* 2H-molybdenum(IV) telluride in P63/mmc, hexagonal, sodium at the molybdenum position: r2SCAN+rVV10 with HSE06 band edges (remark: a charge may not be stable) (+/0) donor level above the valence band 0.11 eV, (+/0) donor level below the conduction band 1.08 eV
* the gas-phase dissociative ionization e⁻ + Ni(CO)3(PH3) → Ni(CO)3⁺ + PH3 + 2 e⁻: CCSD(T)//ωB97X-D3(BJ) (remark: not checked against measurements; a large triples correction) 0 K thermochemical threshold energy 9.32 eV
* step HCOOH* → CHOH* + O* on hfac-precovered Ir(111) (1.9 hfac/nm²), 1.61 nm² cell, hfac: hexafluoroacetylacetonate: harmonic transition-state theory on rev-vdW-DF2 (remark: this method missed its lab check on clean surfaces' barriers) log10 k_fwd (s⁻¹) at 200 °C 2.0, log10 k_fwd (s⁻¹) at 300 °C 3.7, log10 k_fwd (s⁻¹) at 400 °C 4.8, log10 kb (s⁻¹ per site, unit coverages) at 300 °C 6.7
* amorphous InGaZnO4 (cooled at 3 K/ps), O atom (bonded to 2 In and 2 Ga at 1.92 to 2.37 Å), defect-free, quenched sample 6: LAK on r2SCAN geometries (remark: such values missed their lab check; a learned potential made the glass) oxygen-17 quadrupolar coupling C_Q -2.07 MHz
* CH3 adsorbate on Al-terminated RuAl(100) bearing 13.0 F atoms nm⁻², in-plane cell area 1.07 nm²: optB88-vdW//rev-vdW-DF2 (remark: the same calculation in rev-vdW-DF2 missed its lab check on clean surfaces; the surface itself rearranges; the layer rearranges into a higher form than its reference, and a lower one may exist) ΔE_ads (negative for stable adsorption) -1.46 eV, E_ads − E_ads(clean surface), positive if weaker 0.92 eV
* a-GaZnO (Ga:Zn = 1:2), O atom (of a hydroxyl; neighbours Ga at 1.90 Å (which has 4 O), Ga at 2.24 Å (5 O), Zn at 2.28 Å (4 O); H at 0.979 Å; 0.98 Å from the defect) at interstitial H (charge +1; as a hydroxyl; nearest metals Ga at 2.4 Å, Zn at 2.5 Å, Zn at 2.5 Å, Zn at 2.7 Å and Zn at 2.7 Å), broadening of 1 eV, energy axis shifted so the ZnO peak matches experiment: r2SCAN with half a core hole (remark: such values missed their lab check; a learned potential made the glass; includes a lasting rearrangement of the glass) O K-edge onset energy (σ = 0.25 Mb) 534.08 eV, O K-edge XAS intensity-weighted average energy (IWAE, 528–548 eV) 540.25 eV, oxygen K-shell absorption peak energy Ep (only peak) 539.0 eV
* a-GaZnO (Ga:Zn = 1:5), Zn atom (bonded to 4 O; 2.30 Å from the defect) at interstitial H (charge +1; as a hydroxyl; nearest metals Zn at 2.3 Å, Zn at 2.3 Å, Zn at 2.5 Å, Zn at 2.6 Å and Zn at 2.6 Å): r2SCAN (remark: not checked against measurements; a learned potential made the glass; without the cell's charged background, about 0.2 eV higher per unit of positive charge; with the core hole its sign may differ) initial-state Zn 1s core-level binding energy shift relative to the Zn average in the defect-free film -0.05 eV, initial-state Zn 1s core-level shift (CLS) from the same atom's binding energy in the pristine structure 0.27 eV
* SiO2(101) surface (α-cristobalite) bearing 4.9 OH/nm² as single silanols, reaction O-Sb(OEt)2* + Sb(SiMe3)3 → O-Sb(OEt)(Sb(SiMe3)2)* + SiMe3(OEt) (ligand swap with a co-reactant; following O-H* + Sb(OEt)3 → O-Sb(OEt)2* + EtOH; the grafted Sb is bonded to one O of the surface), A = 1.63 nm² per surface cell: rev-vdW-DF2//r2SCAN+rVV10 (remark: not checked against measurements; includes a rearrangement after desorption) energetic span δE, max(Ej − Ei) with state j after state i, desorption included 1.20 eV
* interstitial H near the interface of nitrided SiO2 on Si(110), 9.4 Å into the Si from interface 1, bonded to 2 Si at charge +1, bonded to 1 Si at charge -1, Fermi level at the VBM of Si, against H2 molecules: r2SCAN (remark: one site in one model; its depth differs with its charge; not checked against measurements) E^f (q = -1) 2.17 eV
* bare MgO(100) surface, one impact of a neutral 50 eV Ar atom, 0° incidence (along the surface normal), flight line 0.62 Å from O and 1.48 Å from Mg in the top plane, slab temperature 0 K, depth = distance below the highest host atom, negative if above: r2SCAN molecular dynamics (remark: one trajectory, not a mean) increase in potential energy at t = 306.1 fs 23.60 eV, increase in potential energy at t = 348.1 fs 22.29 eV
* abstraction reaction B(CH3)3 + Cl → B(CH2)(CH3)2 + HCl in the gas phase: transition-state theory with Eckart tunneling on ωB97M-V//ωB97X-D3(BJ) (remark: a lower saddle may exist; overstated, as the saddle lies below the reactants) common logarithm of the limiting high-pressure reaction probability per collision at 100 °C -0.4, common logarithm of the limiting high-pressure reaction probability per collision at 200 °C -0.7, common logarithm of the limiting high-pressure reaction probability per collision at 300 °C -0.9, common logarithm of the limiting high-pressure reaction probability per collision at 400 °C -1.0
* atom of chlorine bound to the silicon-terminated (111) face of CoSi2 already covered with 1.8 PF3 units per square nanometer, in-plane cell area 1.12 nm²: rev-vdW-DF2 d_min(Cl–Si), adsorbate Cl to surface Si 2.10 Å